First-principles data

Task: estimate the DFT (r2SCAN) result for an O vacancy with added 2 H near the interface of amorphous Al2O3 on bixbyite In2O3(001) (0.0 Å into the bixbyite In2O3 from interface 1) (remark: one site in one model; not checked against measurements).
Answer: binding energy (positive if bound) relative to 2 separate atoms of interstitial H 7.3 Å into the bixbyite In2O3 (Fermi level at mid-gap of bixbyite In2O3) -0.89 eV and binding energy (positive if bound) relative to 2 separate atoms of interstitial H 7.3 Å into the bixbyite In2O3 (Fermi level at the CBM of bixbyite In2O3) 0.40 eV